First-principles data

We ran r2SCAN meta-GGA on Nb4AlC3 MAX phase and found that its width of the hyperbolic range of photon energy is 0.00 eV, its chroma C* is 1, its lightness L* is 80, its redness a* is 1, its yellowness b* is 1 and its least plasma energy over polarisations is 2.13 eV. When Ni7ZnAs2 (space group I4/mmm) is calculated with r2SCAN meta-GGA, the width of the hyperbolic range of photon energy is 0.00 eV, the chroma C* is 7, the lightness L* is 82, the redness a* is 0.00, the yellowness b* is 7 and the least plasma energy over polarisations is 3.78 eV. We ran r2SCAN meta-GGA on DyTl7 (space group Fm-3m) and found that its width of the hyperbolic range of photon energy is 0.00 eV, its chroma C* is 3, its lightness L* is 90, its redness a* is 2, its yellowness b* is 2 and its least plasma energy over polarisations is 5.58 eV. When Dy3Rh7Si4 (space group C2/m) is calculated with r2SCAN meta-GGA, the width of the hyperbolic range of photon energy is 0.00 eV, the chroma C* is 1, the lightness L* is 79, the redness a* is 1, the yellowness b* is 1 and the least plasma energy over polarisations is 1.94 eV. When TiW3N4 (space group Pm-3m) is calculated with r2SCAN meta-GGA, the width of the hyperbolic range of photon energy is 0.00 eV, the chroma C* is 4, the lightness L* is 97, the redness a* is -1, the yellowness b* is 4 and the least plasma energy over polarisations is 8.58 eV. We ran r2SCAN meta-GGA on Hf6CN2 (space group P-31m) and found that its width of the hyperbolic range of photon energy is 0.00 eV, its chroma C* is 9, its lightness L* is 71, its redness a* is -4, its yellowness b* is 8 and its least plasma energy over polarisations is 2.58 eV. When CaCr4C4 (space group I4/m) is calculated with r2SCAN meta-GGA, the width of the hyperbolic range of photon energy is 0.00 eV, the chroma C* is 7, the lightness L* is 73.7, the redness a* is 1, the yellowness b* is 6 and the least plasma energy over polarisations is 2.04 eV. We ran r2SCAN meta-GGA on LaSc2S4 (space group Pnma) and found that its width of the hyperbolic range of photon energy is 0.00 eV, its chroma C* is 10, its lightness L* is 49.4, its redness a* is 1, its yellowness b* is -10 and its least plasma energy over polarisations is 1.01 eV.